crystal, space group, system, functional, remark, substitution energy [eV]
AuCsPRb, "Amm2, no. 38", "Te_P (6-fold site), substituted fraction x = 1/8", LDA, doubtful: it includes the strain energy of another functional's geometry, -0.05
BaMgB2O5, C2, "La substituting for Ba, 1 in 6", SG4, -, 1.46
Ag5Ca4Mg, "P4/mmm, no. 123", "Hf_Ca (8-fold site), substituted fraction x = 1/16", r2SCAN, -, 1.06
2H-NbS2, P63/mmc, "C substituting for S, 1 in 16", BEEF-vdW, doubtful: it includes the strain energy of another functional's geometry, 2.51
Ni2Si3Zr2, "P21/m, no. 11", "Hf_Zr (9-fold site), substituted fraction x = 1/8", PBEsol, -, 0.41
scandium oxide chloride (ScOCl), -, "Te_Cl in a sheet, substituted fraction x = 1/8", rSCAN, doubtful: it includes the strain energy of another functional's geometry, 3.35
ordered Cd0.75Hg0.25Te, "I-42m, no. 121", "Bi_Cd (site 2 of 2), substituted fraction x = 1/15", HSE06, doubtful, 2.24
stannite Cu2CdGeSe4, I-42m, "Li substituting for Cd, 1 in 4", optB88-vdW, doubtful: it includes the strain energy of another functional's geometry, -0.99
CuMgPd2, "I4/mmm, no. 139", "Au_Pd (site 1 of 2), substituted fraction x = 1/16", LDA, doubtful: it includes the strain energy of another functional's geometry, 0.18
tantalum monoarsenide (TaAs), "I41md, no. 109", "Nb_As, substituted fraction x = 1/18", PBEsol, -, 3.85
CoFe4Ni2Pt, "Pmm2, no. 25", "Cr_Fe (next to 4 Co, 4 Fe, 2 Ni and 2 Pt), substituted fraction x = 1/16", MACE-MPA-0 (machine-learned potential), -, 0.31
Ca2MoO6Sc, "C2/m, no. 12", "Ta_Mo, substituted fraction x = 1/4", r2SCAN, -, -4.03